DFT results

When a neutral vacant S site in beta-sodium disulfide [P6_3/mmc] (32-atom cell, S-rich growth conditions) is calculated with revPBE (remark: doubtful: it includes the strain energy of another functional's geometry), the formation enthalpy is 0.5 eV. When the (11-20) surface of BaAlSiH [P3m1] (4.3 Å film) is calculated with DFT-PBE, the theoretical lowest direct bandgap is 0.694 eV. We ran PBE+D3(BJ) on Se-site Br in orthorhombic SiSeS [Pban] (1-in-16 replacement) and found that its total spin magnetic moment of the cell is 1 Bohr magnetons and its largest single-site spin moment (m_max) is 0.223 Bohr magnetons. We ran r2SCAN+D3(BJ) on a neutral Mo antisite on the W site (site 2 of 2) in hexagonal W3MoS8 [P-6m2] (48-atom supercell) and found that its mean outward NN displacement Δr around the defect is 0.001 Å and its maximum change in position of a host atom is 0.007 Å. We ran r2SCAN+rVV10 on As substituting for Se (site 5 of 6) in TaWSSe3 [Pm] (16.7% As) and found that its average DOS within approximately ±0.4 eV of the Fermi level is 0.348 states/eV per atom. We ran DFT-PBE on the (0 0 1) surface of monoclinic RbBSe3 [P2_1/c] (slab thickness = 8.9 Å) and found that its electron affinity χ is 2.6 eV. We ran DFT-r2SCAN on Sn substituting for Si in Ge3Si [C2/m] (1 in 12) and found that its cell length a is 13.21 Å, its lattice parameter b is 3.988 Å, its cell length c is 6.893 Å, its average distance from the dopant site to its 4 nearest neighbors is 2.580 Å and its volumetric strain based on volume per atom is 1.285 %. When the (1 0 0) surface of chalcostibite copper antimony disulfide [Pnma] (slab thickness = 15.0 Å) is calculated with DFT-PBE (remark: doubtful: it includes the strain energy of another functional's geometry), the surface energy σ is 0.4 J m-2. When the (10-10) surface of trigonal Mg2CdO3 [P-3m1] (slab thickness = 10.8 Å) is calculated with PBE0, the theoretical lowest direct bandgap is 1.460 eV. When the (0 1 0) surface of orthorhombic WIrO4 [Cmmm] (slab thickness = 13.4 Å) is calculated with DFT-PBEsol, the average DOS within approximately ±0.2 eV of the Fermi level is 0.355 states/eV per atom. We ran vdW-DF on Lu-site Sn in trigonal LaY2LuO6 [P3m1] (1-in-4 replacement) (remark: doubtful) and found that its theoretical largest energy gap near the Fermi level is 1.902 eV. When rhombohedral Ta2VMoO6 [R3] is calculated with WC, the largest single-site spin moment (m_max) is 1.863 Bohr magnetons.